Calculated properties

1. gas-phase reaction GeCl3(O2CH) → GeHCl3 + CO2: transition-state theory on PBE0-D3(BJ) (remark: not checked against measurements) log10 of the high-pressure-limit unimolecular rate constant k∞ in s⁻¹ at 200 °C -7.9, log10 of the high-pressure-limit unimolecular rate constant k∞ in s⁻¹ at 300 °C -4.3, log10 of the high-pressure-limit unimolecular rate constant k∞ in s⁻¹ at 400 °C -1.7